Computed values

We ran SOGGA on Vac_In^{0} in Ni9InSn2 (P4/mmm, #123) (simulation box of 48 atoms) and found that its mean density of states in a window of roughly ±0.4 eV centred on EF is 1.122 states/eV per atom, its spin polarisation near the Fermi level is -20.46 %, its net μ_spin per cell is 5.696 Bohr magnetons and its maximum atom-resolved spin moment is 0.372 Bohr magnetons. We ran r²SCAN on Vac_Au^{0} in Ba5Pd2Au (Fmmm, #69) (simulation box of 32 atoms) and found that its mean density of states in a window of roughly ±0.4 eV centred on EF is 0.743 states/eV per atom. We ran r²SCAN on Tl_In (site 2 of 2) in PdIn (P6/mmm, #191) (substituted fraction x = 1/18) and found that its mean density of states in a window of roughly ±0.4 eV centred on EF is 0.388 states/eV per atom. When Ir_Si in 1T-silicon ditelluride (substituted fraction x = 1/9) is calculated with LDA, the mean density of states in a window of roughly ±0.4 eV centred on EF is 0.451 states/eV per atom. We ran rVV10 on Sn substituting for Sb (next to 3 Ag) in Ba2AgAuSb2 (P-6m2) (1 in 8) and found that its mean density of states in a window of roughly ±0.4 eV centred on EF is 0.264 states/eV per atom. We ran WC on O_i^{0} in LiVO2 (I41/amd, #141) (simulation box of 32 atoms) and found that its mean density of states in a window of roughly ±0.4 eV centred on EF is 0.432 states/eV per atom, its net μ_spin per cell is 0.006 Bohr magnetons and its maximum atom-resolved spin moment is 1.482 Bohr magnetons. We ran LDA on Sn substituting for Ga in Mg2Cu3Ga (P63/mmc) (16.7% Sn) and found that its mean density of states in a window of roughly ±0.4 eV centred on EF is 0.256 states/eV per atom. We ran v2-sregTM on As_P (next to 2 Sc and 4 Zr) in ScZrP2 (P4/mmm, #123) (substituted fraction x = 1/16) and found that its mean density of states in a window of roughly ±0.4 eV centred on EF is 0.328 states/eV per atom. We ran HSE06 on As_Al in Fe2Al3Si (Fd-3m, #227) (substituted fraction x = 1/12) and found that its mean density of states in a window of roughly ±0.4 eV centred on EF is 0.245 states/eV per atom. When Sr_Ca^{0} in ordered Sr0.5Ca0.5Ga2 (F-43m, #216) (simulation box of 48 atoms) is calculated with r2SCAN+SOC (remark: doubtful), the mean density of states in a window of roughly ±0.4 eV centred on EF is 0.498 states/eV per atom. When a neutral Bi-on-Mg antisite (10-fold site) in Mg6AuBi2 (P-62m) (27-atom cell) is calculated with r²SCAN, the mean density of states in a window of roughly ±0.4 eV centred on EF is 0.237 states/eV per atom. We ran r²SCAN on Na_Sr (next to 3 Au and 4 Cu) in Sr2AuCu (P21/m, #11) (substituted fraction x = 1/16) and found that its mean density of states in a window of roughly ±0.4 eV centred on EF is 0.492 states/eV per atom. We ran SG4 on Ti2Pd2Ni2InAl (P-4m2, #115) and found that its mean density of states in a window of roughly ±0.4 eV centred on EF is 0.779 states/eV per atom. When Al_Ga (11-fold site) in CaPd4Ga6 (P-6m2, #187) (16.7% Al doping) is calculated with LDA+SOC, the mean density of states in a window of roughly ±0.4 eV centred on EF is 0.363 states/eV per atom. When Vac_C^{0} (next to 6 Nb) in Nb3CrAl2C2 (P3m1, #156) (simulation box of 32 atoms) is calculated with PBEsol, the mean density of states in a window of roughly ±0.4 eV centred on EF is 0.514 states/eV per atom. When Vac_Y^{0} (next to 2 As, 1 Bi and 3 Sb) in Y6As2Sb3Bi (P-1, #2) (simulation box of 36 atoms) is calculated with r²SCAN, the mean density of states in a window of roughly ±0.4 eV centred on EF is 0.270 states/eV per atom.